DFT results

scattering in proportion to the density of states in r²SCAN run on ZnGaBS4 in I-4, temperature: 300, doping: 19 finished: Seebeck coefficient α at room temperature for 10¹⁹ cm⁻³ electron doping with relaxation time τ ∝ 1/DOS = -168 μV K⁻¹, thermopower at room temperature for 10¹⁹ cm⁻³ hole doping with a scattering rate proportional to the density of states = 319 μV K⁻¹
Boltzmann transport with scattering in proportion to the density of states (r²SCAN's bands fitted to HSE06's, with spin-orbit coupling) run on tetragonal CuI, temperature: 300, bands: hse06, doping: 19 finished: Seebeck coefficient α at room temperature for 10¹⁹ cm⁻³ electron doping with relaxation time τ ∝ 1/DOS = -91 μV K⁻¹, thermopower at room temperature for 10¹⁹ cm⁻³ hole doping with a scattering rate proportional to the density of states = 142 μV K⁻¹
scattering in proportion to the density of states in r²SCAN run on KTaTe2 in P63/mmc, temperature: 300, doping: 19 finished: Seebeck coefficient α at room temperature for 10¹⁹ cm⁻³ electron doping with relaxation time τ ∝ 1/DOS = -416 μV K⁻¹, thermopower at room temperature for 10¹⁹ cm⁻³ hole doping with a scattering rate proportional to the density of states = 292 μV K⁻¹